First-principles data

CsRbC$_2$N$_2$ (space group No. 25)
functional: r2SCAN0
remark: doubtful: the cell and its end members may not have kept one structure
mixing energy relative to RbCN and CsCN in the Pmmn structure: 10.06 meV per atom